The reaction Si-O + H2 → Si-H + H-O of one molecule with one Si-O bond in Si30B8O72 glass (a borosilicate with cation ratio B:Si = 4:15) (at one 1.63 Å bond picked for a low transition state and for a low product, with the attacked Si bonded to 4 O, and the leaving O to 1 B and 1 Si at an angle of 137° to the bond) was studied in rev-vdW-DF2 on r²SCAN+rVV10 geometries (remark: barely checked against measurements; the glass is a bond-switching model; probably about 0.2 eV too low, to judge by coupled cluster on molecules), where its transition-state energy relative to the gas-phase molecule and pristine glass equals 2.10 eV and its ΔE‡ relative to the molecule's lowest minimum beside the bond equals 1.99 eV.
Within r²SCAN on r²SCAN+rVV10 geometries, the reaction As-Se + HF → As-F + H-Se of one molecule with one As-Se bond in As2Se3 glass (for one representative 2.4 Å As–Se bond, attacked As coordinated by 3 Se, leaving Se by 2 As, As–Se–As angle 106°) (remark: barely checked against measurements; a learned potential made the glass; probably about 0.2 eV too low, to judge by coupled cluster on molecules; the highest of 2 saddles; a higher saddle may lie on the way) is found to have a transition-state energy relative to the gas-phase molecule and pristine glass of 1.10 eV and a ΔE‡ relative to the molecule's lowest minimum beside the bond of 1.29 eV.
The reaction Si-N + HCl → Si-Cl + H-N of one molecule with one Si-N bond in Si2N2O glass (at one 1.87 Å Si–N bond selected for a low-energy product, attacked Si coordinated by 1 O and 3 N, leaving N by 3 Si at 89° and 153° to that bond) was studied in PBE0-D3(BJ) on r²SCAN+rVV10 geometries (remark: barely checked against measurements; a learned potential made the glass; probably about 0.2 eV too low, to judge by coupled cluster on molecules), where its transition-state energy relative to the gas-phase molecule and pristine glass equals 1.47 eV and its ΔE‡ relative to the molecule's lowest minimum beside the bond equals 1.41 eV.
The etch step (*O)2SiF2 + HF(g) + NH3(g) → (*O)SiF3 + *OH + NH3(g) (HF breaking the Si-O back bond, with NH3 as the proton's relay; once the site has reacted with 1 HF) on α-quartz SiO2(10-10) with 7.6 vicinal silanols per 100 Å² (computational cell spanning 1.31 nm² in the surface plane) was studied in r²SCAN+rVV10 (remark: this method missed its lab check on barriers; a lower path may exist), where its TS energy relative to isolated reactants equals -0.76 eV and its ΔE‡_rev (from an intermediate) equals 0.14 eV.
The reaction In-O + NH3 → In-NH2 + H-O of one molecule with one In-O bond in amorphous In2O3 (at one 2.15 Å bond picked for a low product, with the attacked In bonded to 6 O, and the leaving O to 4 In at angles of 95°, 103° and 124° to the bond) was studied in r²SCAN on r²SCAN+rVV10 geometries (remark: barely checked against measurements; a learned potential made the glass; other bonds change too; probably about 0.2 eV too low, to judge by coupled cluster on molecules; the search is unsure in glasses with a metal; leaves out any barrier to the bond's final parting), where its transition-state energy relative to the gas-phase molecule and pristine glass equals 2.02 eV and its ΔE‡ relative to the molecule's lowest minimum beside the bond equals 0.86 eV.
The reaction Si-Si + HCl → Si-Cl + H-Si of one molecule with one Si-Si bond in SiOₓ glass (x = 1.5, simulated as Si44O66) (averaged over 3 representative bonds) was studied in r²SCAN on r²SCAN+rVV10 geometries (remark: barely checked against measurements; the glass is a bond-switching model; probably about 0.2 eV too low, to judge by coupled cluster on molecules; many such bonds gave no path), where its transition-state energy relative to the gas-phase molecule and pristine glass equals 1.92 eV and its ΔE‡ relative to the molecule's lowest minimum beside the bond equals 1.55 eV.
Within rev-vdW-DF2 on r²SCAN+rVV10 geometries, the reaction Si-O + H2S → Si-SH + H-O of one molecule with one Si-O bond in a-SiO2 (1 OH per 6 Si, Si36O75H6 supercell) (averaged over 3 representative bonds) (remark: barely checked against measurements; the glass is a bond-switching model; probably about 0.2 eV too low, to judge by coupled cluster on molecules; at some sites the attacked bond doesn't fully break) is found to have a transition-state energy relative to the gas-phase molecule and pristine glass of 2.09 eV and a ΔE‡ relative to the molecule's lowest minimum beside the bond of 2.17 eV.
The reaction N-SiH(NMe2)2* + NH2 → N-SiH(NH2)(NMe2)* + NMe2 (ligand's substitution by a radical; following N-H* + SiH(NMe2)3 → N-SiH(NMe2)2* + HNMe2; the grafted Si is bonded to one NH of the surface) on β-Si3N4(0001) with 6.0 NH2 and 6.0 NH per nm² (1.50 nm² cell) was studied in rev-vdW-DF2//r²SCAN+rVV10 (remark: not checked against measurements; a barrierless path may exist), where its ETS relative to separated reactants equals -0.26 eV and its ΔE‡_rev (adsorbed products) equals 0.76 eV.
Within r²SCAN on r²SCAN+rVV10 geometries, the reaction Ge-O + NH3 → Ge-NH2 + H-O of one molecule with one Ge-O bond in amorphous GeO2 (at one 1.77 Å bond picked as typical, with the attacked Ge bonded to 4 O, and the leaving O to 2 Ge at an angle of 113° to the bond) (remark: barely checked against measurements; a learned potential made the glass; other bonds change too; probably about 0.2 eV too low, to judge by coupled cluster on molecules; the attacked bond doesn't fully break) is found to have a transition-state energy relative to the gas-phase molecule and pristine glass of 1.18 eV.
The reaction Ge-Se + NH3 → Ge-NH2 + H-Se of one molecule with one Ge-Se bond in amorphous GeSe2 (at one 2.4 Å bond picked as typical, with the attacked Ge bonded to 4 Se, and the leaving Se to 2 Ge at an angle of 101° to the bond) was studied in r²SCAN on r²SCAN+rVV10 geometries (remark: barely checked against measurements; a learned potential made the glass; probably about 0.2 eV too low, to judge by coupled cluster on molecules; the highest of 2 saddles; a higher saddle may lie on the way), where its transition-state energy relative to the gas-phase molecule and pristine glass equals 1.66 eV and its ΔE‡ relative to the molecule's lowest minimum beside the bond equals 1.06 eV.
Within PBE0-D3(BJ) on r²SCAN+rVV10 geometries, the reaction Si-N + HBr → Si-Br + H-N of one molecule with one Si-N bond in Si4O5N2 glass (averaged over 3 representative bonds) (remark: barely checked against measurements; a learned potential made the glass; probably about 0.2 eV too low, to judge by coupled cluster on molecules; many such bonds gave no path; at some sites the attacked bond doesn't fully break) is found to have a transition-state energy relative to the gas-phase molecule and pristine glass of 1.62 eV and a ΔE‡ relative to the molecule's lowest minimum beside the bond of 1.66 eV.
Within r²SCAN on r²SCAN+rVV10 geometries, the reaction Na-O + NH3 → Na-NH2 + H-O of one molecule with one Na-O bond in Na2Si2O5 glass (averaged over 3 representative bonds) (remark: barely checked against measurements; a learned potential made the glass; probably about 0.2 eV too low, to judge by coupled cluster on molecules; the search is unsure in glasses with a metal; many such bonds gave no path; at some sites the attacked bond doesn't fully break; a higher saddle may lie on the way; at some sites it includes a lasting rearrangement of the glass) is found to have a transition-state energy relative to the gas-phase molecule and pristine glass of 1.96 eV.
Within HSE06-D3(BJ)//r²SCAN+rVV10 with a CCSD(T) cluster correction, the etch step (*Ge)(*Si)GeCl2 + Cl(g) → (*Ge)GeCl3 + *Si• (Cl• breaking the Ge-Si back bond, from the Ge side; once the site has reacted with 1 Cl2) on Si0.5Ge0.5(100)-(2×1), with one Cl on each dimer atom (at a site where one Ge atom starts bonded to Cl at 2.18, Cl at 2.27, Si at 2.44, Ge at 2.53 Å, 1.22 nm² cell) (remark: this method missed its lab check on barriers; includes the strain of a crowded layer; one random arrangement of the alloy; semilocal DFT tends to lower or remove radicals' barriers; the path was followed in a higher electronic state; the saddle may be that of another motion; without the halogen atom's spin-orbit coupling) is found to have a transition state energy with respect to the separated reactants of -0.01 eV.
Within r²SCAN+rVV10, the reaction Ti-O + NH3 → Ti-NH2 + H-O of one molecule with one Ti-O bond in amorphous SrTiO3 (at one 1.92 Å bond picked as typical, with the attacked Ti bonded to 5 O, and the leaving O to 3 Ti and 2 Sr at angles of 84°, 92°, 102° and 114° to the bond) (remark: barely checked against measurements; a learned potential made the glass; other bonds change too; probably about 0.2 eV too low, to judge by coupled cluster on molecules; the search is unsure in glasses with a metal; the attacked bond doesn't fully break) is found to have a transition-state energy relative to the gas-phase molecule and pristine glass of 2.03 eV.
Within r²SCAN+rVV10, the reaction Ge-S + H2 → Ge-H + H-S of one molecule with one Ge-S bond in amorphous GeS2 (lowest found in a search over such bonds) (remark: barely checked against measurements; a learned potential made the glass; probably about 0.2 eV too low, to judge by coupled cluster on molecules; a higher saddle may lie on the way) is found to have a transition-state energy relative to the gas-phase molecule and pristine glass of 0.58 eV.
The reaction Si-Si + H2S → Si-SH + H-Si of one molecule with one Si-Si bond in hydrogenated amorphous silicon, with 10% H (modelled as H12Si108) (at one 2.36 Å bond picked as typical, with the attacked Si bonded to 4 Si, and the leaving Si to 4 Si at angles of 88°, 102° and 111° to the bond) was studied in rev-vdW-DF2 on r²SCAN+rVV10 geometries (remark: barely checked against measurements; a learned potential made the glass; other bonds change too; some cells of the glass have a lower form; probably about 0.2 eV too low, to judge by coupled cluster on molecules), where its transition-state energy relative to the gas-phase molecule and pristine glass equals 2.42 eV.
Within rev-vdW-DF2 on r²SCAN+rVV10 geometries, the reaction Ga-O + NH3 → Ga-NH2 + H-O of one molecule with one Ga-O bond in Ga2O3 glass (averaged over 3 representative bonds) (remark: barely checked against measurements; a learned potential made the glass; probably about 0.2 eV too low, to judge by coupled cluster on molecules; the search is unsure in glasses with a metal; at some sites the attacked bond doesn't fully break; a higher saddle may lie on the way; at some sites it includes a lasting rearrangement of the glass) is found to have a transition-state energy relative to the gas-phase molecule and pristine glass of 2.33 eV.
Within ωB97M-V//r²SCAN+rVV10, the reaction O-H* + Si2Cl6 → O-Si(SiCl3)Cl2* + HCl (first ligand exchange; SiCl3 = trichlorosilyl) on hydroxylated wurtzite ZnO (10-10) with terminal OH, bridging OH and H2O densities of 3.0, 3.0 and 3.0 nm⁻² respectively (cell cross-section 1.34 nm² parallel to the surface) (remark: r2SCAN+rVV10 missed its lab check on barriers; a barrierless path may exist; a lower path may exist) is found to have an ETS relative to separated reactants of -0.39 eV, a backward barrier from an intermediate of 0.86 eV and an overall activation energy, largest rise from any state to a later one, with desorption included of 0.35 eV.
The reaction Si-H + HCl → Si-Cl + H2 of one molecule with one Si-H bond in a-SiCN:H with 21 at.% H (modeled as Si46N32C26H28) (averaged over 3 representative bonds) was studied in r²SCAN+rVV10 (remark: barely checked against measurements; the glass is a bond-switching model; this glass's gap and easiest reactions may be those of defects; probably about 0.2 eV too low, to judge by coupled cluster on molecules; many such bonds gave no path), where its transition-state energy relative to the gas-phase molecule and pristine glass equals 1.13 eV and its ΔE‡ relative to the molecule's lowest minimum beside the bond equals 0.84 eV.
The reaction Ga-O + NH3 → Ga-NH2 + H-O of one molecule with one Ga-O bond in InGaZnO4 glass (attack at Ga 5-fold coordinated by O, leaving O linked to 1 Ga and 2 In at 97° and 150° to the reacting bond, one 1.85 Å bond chosen for low product energy) was studied in r²SCAN on r²SCAN+rVV10 geometries (remark: barely checked against measurements; a learned potential made the glass; other bonds change too; probably about 0.2 eV too low, to judge by coupled cluster on molecules; the search is unsure in glasses with a metal; the attacked bond doesn't fully break; includes a lasting rearrangement of the glass), where its transition-state energy relative to the gas-phase molecule and pristine glass equals 1.59 eV.
Within RPBE//r²SCAN+rVV10, the etch step CF4(g) → CF3 (on 3 Ti) + F (on 3 Ti) (CF4 breaking its C-F bond) on adsorbate-free TiN(111) ending in a top layer of Ti (simulation cell with a 0.93 nm² cross-section parallel to the surface) (remark: not checked against measurements; r2SCAN+rVV10's magnetism here may be an artefact) is found to have a transition state energy with respect to the separated reactants of 1.00 eV.
Within rev-vdW-DF2 on r²SCAN+rVV10 geometries, the reaction Al-O + HCl → Al-Cl + H-O of one molecule with one Al-O bond in Al2SiO5 glass (averaged over 2 representative bonds) (remark: barely checked against measurements; a learned potential made the glass; probably about 0.2 eV too low, to judge by coupled cluster on molecules; the search is unsure in glasses with a metal; many such bonds gave no path; the molecule may have easier ways to react; at some sites the attacked bond doesn't fully break; at some sites a higher saddle may lie on the way) is found to have a transition-state energy relative to the gas-phase molecule and pristine glass of 2.96 eV.
The reaction Nb-O + HBr → Nb-Br + H-O of one molecule with one Nb-O bond in amorphous Nb2O5 (at one 1.94 Å bond picked as typical, with the attacked Nb bonded to 7 O, and the leaving O to 2 Nb at an angle of 166° to the bond) was studied in r²SCAN on r²SCAN+rVV10 geometries (remark: barely checked against measurements; a learned potential made the glass; probably about 0.2 eV too low, to judge by coupled cluster on molecules; the search is unsure in glasses with a metal; the attacked bond doesn't fully break), where its transition-state energy relative to the gas-phase molecule and pristine glass equals 1.52 eV and its ΔE‡ relative to the molecule's lowest minimum beside the bond equals 0.18 eV.
The reaction Si-O + NH3 → Si-NH2 + H-O of one molecule with one Si-O bond in HfSiO4 glass (lowest located in a site search for this bond type) was studied in PBE0-D3(BJ) on r²SCAN+rVV10 geometries (remark: barely checked against measurements; a learned potential made the glass; probably about 0.2 eV too low, to judge by coupled cluster on molecules; the search is unsure in glasses with a metal; the attacked bond doesn't fully break), where its transition-state energy relative to the gas-phase molecule and pristine glass equals -0.10 eV.
The reaction Y-O + NH3 → Y-NH2 + H-O of one molecule with one Y-O bond in Y2Si2O7 glass (lowest located in a site search for this bond type) was studied in r²SCAN+rVV10 (remark: barely checked against measurements; a learned potential made the glass; probably about 0.2 eV too low, to judge by coupled cluster on molecules; the search is unsure in glasses with a metal; the attacked bond doesn't fully break), where its transition-state energy relative to the gas-phase molecule and pristine glass equals -0.09 eV.
Within r²SCAN+rVV10, the reaction Si-O + CH3OH → Si-OCH3 + H-O of one molecule with one Si-O bond in amorphous phosphosilicate with a 1:8 phosphorus-to-silicon atom ratio (represented by Si32P4O74) (for one representative 1.62 Å Si–O bond, attacked Si coordinated by 4 O, leaving O by 2 Si, Si–O–Si angle 131°) (remark: barely checked against measurements; the glass is a bond-switching model; probably about 0.2 eV too low, to judge by coupled cluster on molecules) is found to have a transition-state energy relative to the gas-phase molecule and pristine glass of 1.74 eV and a ΔE‡ relative to the molecule's lowest minimum beside the bond of 2.12 eV.
Within RPBE//r²SCAN+rVV10, the etch step (*Ge)2(*GeH)Ge(OCH3) + HCl(g) → (*Ge)2GeCl(OCH3) + *GeH2 (HCl breaking the Ge-Ge dimer bond) on (2×1)-reconstructed Ge(100) surface with each dimer atom capped by a single H (computational cell spanning 1.28 nm² in the surface plane) (remark: r2SCAN+rVV10 missed its lab check on barriers) is found to have a TS energy relative to isolated reactants of 1.40 eV and a back-reaction barrier of 1.38 eV.
The reaction Al-N + NH3 → Al-NH2 + H-N of one molecule with one Al-N bond in Al3O3N glass (for one 2.04 Å bond picked to give a low-energy transition state, where N bonded to 4 Al (at 107°, 110° and 112° to the bond) is displaced from Al bonded to 1 O and 3 N) was studied in rev-vdW-DF2 on r²SCAN+rVV10 geometries (remark: barely checked against measurements; a learned potential made the glass; other bonds change too; probably about 0.2 eV too low, to judge by coupled cluster on molecules; the search is unsure in glasses with a metal), where its transition-state energy relative to the gas-phase molecule and pristine glass equals 1.35 eV.
Within HSE06-D3(BJ)//r²SCAN+rVV10, the ligand transfer F* + HCOOH → HCOO* + HF, which hands HCOO to a top Al atom (originally bonded to 4 F and 2 O) on amorphous AlOF (1.39 nm² cell) (remark: r2SCAN+rVV10 missed its lab check on barriers; a higher saddle may lie on the way; one site of one small amorphous model; the barrier may be largely the molecule's release from another site; the starting site has a lower form) is found to have a transition state energy with respect to the separated reactants of 0.45 eV and a backward barrier from an intermediate of 0.61 eV.
Within rev-vdW-DF2 on r²SCAN+rVV10 geometries, the reaction Si-C + H2S → Si-SH + H-C of one molecule with one Si-C bond in Si32C16O48H32 model of organosilicate glass (SiCOH) in which one bridge in four is CH2 (averaged over 3 representative bonds) (remark: barely checked against measurements; the glass is a bond-switching model; probably about 0.2 eV too low, to judge by coupled cluster on molecules) is found to have a transition-state energy relative to the gas-phase molecule and pristine glass of 2.44 eV and a ΔE‡ relative to the molecule's lowest minimum beside the bond of 2.94 eV.
Within r²SCAN+rVV10, the reaction Mg-O + NH3 → Mg-NH2 + H-O of one molecule with one Mg-O bond in MgSiO3 glass (at one 1.91 Å bond chosen for a low-lying TS, where the attacked Mg has 5 O neighbors and the leaving O has 1 Si and 2 Mg, at 88° and 170° to the bond) (remark: barely checked against measurements; a learned potential made the glass; other bonds change too; probably about 0.2 eV too low, to judge by coupled cluster on molecules; the search is unsure in glasses with a metal; the attacked bond doesn't fully break) is found to have a transition-state energy relative to the gas-phase molecule and pristine glass of -0.02 eV.
Within r²SCAN on r²SCAN+rVV10 geometries, the reaction Si-N + HBr → Si-Br + H-N of one molecule with one Si-N bond in silicon-rich amorphous SiN:H containing 13 at.% hydrogen (modeled as Si52N56H16) (at one 1.74 Å bond picked for a low transition state and for a low product, with the attacked Si bonded to 2 N and 2 Si, and the leaving N to 1 H and 2 Si at angles of 113° and 138° to the bond) (remark: barely checked against measurements; the glass is a bond-switching model; probably about 0.2 eV too low, to judge by coupled cluster on molecules; the attacked bond doesn't fully break) is found to have a transition-state energy relative to the gas-phase molecule and pristine glass of 0.29 eV and a ΔE‡ relative to the molecule's lowest minimum beside the bond of 0.26 eV.